## a-InGaZnO4 at a low density of 4.75 g/cm³, nearest metal to an H on metal at an O vacancy holding one H (charge -1; with two electrons trapped on metals)
HSE06 ΔSCF on r2SCAN geometries results
remark: not checked against measurements; a learned potential made the glass; some sites may ionize in a larger cell; most sites are probably less stable than at charge +1
1σ width of the Zn 2p core-level shift (CLS) distribution for the 4 sites where that species is Zn: 0.52 eV